Simulation summary

compound; space group; functional; permittivity at 633 nm (ε1); permittivity at 633 nm (ε2)
AlRuCoNb; F4̄3m, #216; r2SCAN meta-GGA; 17; 16
HfTiInN; P-3m1; r2SCAN meta-GGA; 2.9; 24
V5Ru4Rh; P4/mmm; r2SCAN meta-GGA; 2.5; 31
SnIn₂SbTe₄; P2/m, #10; r2SCAN+rVV10; -11; 40